DFT results

Cu$_{2}$RbBrCl$_{2}$ (space group P2$_{1}$/m) by r²SCAN+rVV10 → modulus of the copper nuclear quadrupole coupling e²Qq/h 16.1 MHz, frequency of the uppermost Cu NQR line 8.98 MHz, electric field gradient V$_{zz}$ at Br 17.4 ×10²¹ V/m², quadrupole asymmetry parameter for bromine 0.37, modulus of the bromine nuclear quadrupole coupling e²Qq/h 130 MHz, frequency of the uppermost Br NQR line 66.5 MHz
Mn$_{6}$Bi$_{4}$O$_{19}$ (space group I23) by r²SCAN+U → modulus of the manganese nuclear quadrupole coupling e²Qq/h 11.2 MHz, frequency of the uppermost Mn NQR line 3.26 MHz
ScTiIn (space group Cmcm) by r²SCAN → modulus of the titanium nuclear quadrupole coupling e²Qq/h 11.7 MHz, frequency of the uppermost Ti NQR line 2.37 MHz, electric field gradient V$_{zz}$ at In 11.2 ×10²¹ V/m², quadrupole asymmetry parameter for indium 0.59, modulus of the indium nuclear quadrupole coupling e²Qq/h 208 MHz, frequency of the uppermost In NQR line 33.7 MHz
VNi6Ge (space group P4/mmm) by r²SCAN → modulus of the germanium nuclear quadrupole coupling e²Qq/h 4.59 MHz, frequency of the uppermost Ge NQR line 0.765 MHz